DFT results

r²SCAN gives a (110)-oriented Cs2KCrBr6 surface [No. 225] (11.8 Å film) a surface energy of 0.19 J/m^2.

LDA predicts that a (11-20)-oriented BeZn2Se2Te surface [No. 156] (9.9 Å film) has an ionization energy of 5.77 eV.

r²SCAN gives Zr8Cu2FeNi [No. 89] a density ρ of 7.207 g/cm³, an average distance from each atom to its closest neighbor of 2.709 Å, an a of 6.505 Å, a length of lattice vector c of 5.290 Å, an average distance d_avg from Ni to the 10 nearest atoms of 2.765 Å and an average distance d_avg from Fe to the 10 nearest atoms of 2.722 Å.

r²SCAN gives InAlSe2 [No. 2] an effective mass of electrons of 0.34 m0.

HSE06 predicts that a (11-20)-oriented SrGaSiH surface [No. 156] (4.2 Å film) has an ionization energy of 4.06 eV.

r2SCAN+SOC gives BaCu4P2 [No. 12] a cell volume per atom of 17.3 A^3/atom.

r²SCAN gives the (11-20) surface of LaPdAuAg [R3m] (9.2 Å film) an average distance from each atom to its closest neighbor of 2.806 Å, a film thickness t from the outermost nuclear positions of 7.112 Å and a shortest interatomic distance of 2.676 Å.

HSE06 predicts that Ca2RhZn3 [No. 194] (remark: doubtful: it includes the strain energy of another functional's geometry) has an E_f of -0.42 eV/atom.